First-principles data

B3LYP-D4/C-PCM with 12 explicit outer waters predicts that [Sr(C$_{6}$H$_{6}$O$_{7}$)(H$_{2}$O)$_{6}$] dissolved in water (dodecahedral, singlet, ligand bound by 2 carboxyl O, protonated at alcohol O and carboxyl O; ligand, in any protonation state: citrate) has a mean Sr–O_carboxyl distance of 2.619 angstrom, an average Sr–OH₂ bond length of 2.656 angstrom, a n$_{HB}$ donated to outer-shell waters of 9 and a no. of H-bonds accepted from outer H₂O of 9.